Simulation summary

| Compound | Symmetry | Method | States at the Fermi level [per eV per atom] |
|---|---|---|---|
| La2AuZn7 | P-4m2 | DFT-r2SCAN | 0.78 |
| InZn$_4$Ag$_3$Ba$_2$ | P-4m2 | DFT-r2SCAN | 0.56 |
| RuMo$_3$V$_4$ | Pmmm | DFT-r2SCAN | 0.50 |
| In$_3$Pt$_{12}$Nb | P4/mmm | DFT-r2SCAN | 0.53 |
| SnCu$_4$Ni | Pmmn | DFT-r2SCAN | 0.43 |
| Ca3Au2Ga9 | Immm | DFT-r2SCAN | 0.23 |
| KFrSb$_3$ | Fmmm | r²SCAN+rVV10 | 0.032 |
| Fe$_4$Mn$_2$Cr | P1 | DFT-r2SCAN | 0.54 |
| In$_4$Pt$_4$La$_3$ | Immm | DFT-r2SCAN | 0.48 |
| Fe$_2$NbSc | Fm-3m | DFT-r2SCAN | 0.62 |
| ZnIrNiY$_2$ | Imm2 | DFT-r2SCAN | 0.55 |
| ScY$_4$La | C2/m | DFT-r2SCAN | 1.17 |
| AlPt$_3$Mn | C2/c | DFT-r2SCAN | 0.33 |
| Ru$_6$Sr$_7$O$_{21}$ | R3 | DFT-r2SCAN | 0.076 |
| Al$_3$Ta$_4$Y$_2$N$_3$ | C2/c | DFT-r2SCAN | 0.43 |
| In$_7$Pd$_4$La$_3$ | C2/m | DFT-r2SCAN | 0.52 |